Simulation summary

Cu<sub>3</sub>VSSe<sub>3</sub> [R3m]
functional: PBEsol
ε(0): 9